Simulation summary

We ran DFT-LDA on CsRbPdBiAs (Amm2) and found that its energy of mixing from Cs2PdBiAs and Rb2PdBiAs in the Amm2 structure is -2.119 meV/atom.